DFT (r2SCAN) run on As2Cu2Hf (P-3m1), (0001) surface finished: surface energy per unit area = 0.5 J/m2
DFT (r2SCAN) run on As4CuFe3Mn4 (P-42m) finished: volume per atom = 15 Å³/atom
DFT (r2SCAN) run on CdNb6O26Ti5 (P2/m) finished: net magnetic moment μ = 0.0 Bohr magnetons per atom
r²SCAN+rVV10 run on O3PdSr (Cmcm) finished: elongation ratio of the Wulff shape = 1.09, degree of flatness of the equilibrium particle shape = 1.03, dominant facet family's share of the equilibrium crystal shape (ECS) area = 46 %, Wulff-averaged surface energy = 1.48 J/m2, formation energy E_f of 5 nm NPs = -1.525 eV/atom, sphericity (Wulff construction) = 0.92